{"formula": "zincblende ZnS", "xc": "r²SCAN", "static dielectric constant": 8.5, "measured": "static permittivity = 8.3 (β)"}
{"formula": "Zr2CaBaO6", "sg": "No. 25", "xc": "PBE", "static dielectric constant": 40.7}
{"formula": "Ti2SnHfO8", "sg": "No. 3", "xc": "PBEsol", "static dielectric constant": 19.4}
{"formula": "rocksalt MgS", "case": "+2% equibiaxial strain in (001)", "xc": "PBEsol", "static dielectric constant": 17.3, "measured": "unstrained MgS (rock salt, Fm-3m): static permittivity = 11"}
{"formula": "C2Si", "sg": "No. 156", "case": "-3.6% equibiaxial strain in (0001)", "xc": "PBE", "static dielectric constant": 9.0}
{"formula": "Mg2PBr", "sg": "No. 156", "xc": "PBE", "static dielectric constant": 13.2}
{"formula": "MgSb2O6", "sg": "No. 136", "case": "-1.5% equibiaxial strain in (001)", "xc": "PBE", "remark": "doubtful", "static dielectric constant": 10.9}
{"formula": "AlGaPAs", "sg": "No. 25", "case": "+1% biaxial strain in (001), no Poisson relaxation", "xc": "PBEsol", "remark": "doubtful", "static dielectric constant": 12.9}
{"formula": "AlYP2", "sg": "No. 156", "xc": "PBE", "static dielectric constant": 12.3}
{"formula": "O3-CoNaO2", "case": "under uniaxial strain of +3% in the [1-100] direction", "xc": "PBEsol", "remark": "doubtful", "static dielectric constant": 11.5}
{"formula": "AlGaP2", "sg": "No. 156", "case": "under uniaxial strain of -2% in the [11-20] direction", "xc": "PBEsol", "static dielectric constant": 11.5}
{"formula": "ZnMg2O3", "sg": "No. 164", "case": "+2% equibiaxial strain in (0001)", "xc": "PBEsol", "static dielectric constant": 15.9}
{"formula": "zincblende GaN", "sg": "No. 216", "case": "uniaxially strained by +3% along [111], zero transverse strain", "xc": "PBE", "remark": "doubtful", "static dielectric constant": 11.8, "measured": "unstrained GaN (zincblende, F-43m): static permittivity = 9.3"}
{"formula": "SnCdO2", "sg": "No. 107", "xc": "PBE+D3(BJ)", "remark": "doubtful", "static dielectric constant": 11.3}
{"formula": "MgZnO2", "sg": "R3m", "case": "+0.8% biaxial strain in the (0001) plane", "xc": "PBEsol", "static dielectric constant": 7.8}
{"formula": "B1 NaH", "xc": "PBE", "static dielectric constant": 10.3}